## intermetallic YAl (space group Cmcm, No. 63), chemical (antisite) disorder, degree of long-range order η = 0.75, 1 for perfect order, 0 for a random alloy
DFT-PBEsol results
remark: even the perfect host changes shape in PBEsol, so it may not keep this structure; the lattice partly rebuilt itself on relaxing; a cell changed shape, which a film might not allow
r.m.s. atomic displacement √⟨u²⟩ relative to the lattice sites: 0.66 angstrom
maximum principal strain relative to the perfect crystal at equal volume, in any cell, ±2 percentage points: 14.1 %

## MgZnO2 (space group Pmc21), interstitial Pd, an ordered alloy
DFT-HSE06 results
remark: a lower state may be missing; this method missed its lab check on levels
zero-phonon energy for hole capture at a centre of charge 0: 2.17 eV
structural relaxation energy after a defect of charge 0 captures a hole: 1.21 eV
free-to-bound emission peak (radiative hole capture, initial q = 0): 0.97 eV
full width at half maximum of the emission band at room temperature for hole capture at charge 0: 0.65 eV

## palladium silicide (Pd2Si) (space group P-62m, No. 189), hafnium atom occupying a silicon lattice site, energetically preferred site among the inequivalent ones
RPBE on r²SCAN geometries results
remark: not checked against measurements
heat of solution of hafnium (references: bulk Hf and bulk Si): 0.27 eV

## uncovered (111) face of copper, Cl atom (bonded to Al; Cl-Al 2.18 Å) of intact adsorbed Al2Cl6, adsorbed at an areal density of 1.14/nm²
RPBE ΔSCF on r²SCAN+rVV10 geometries results
remark: not checked against measurements; partly dissociated, with a bond stretched by over 18%; at best metastable, as a reacted form is lower
Cl 2p3/2 binding energy shift relative to Cl bonded to Al in gas-phase Al2Cl6 (work function of the adsorbate-free surface added): -3.00 eV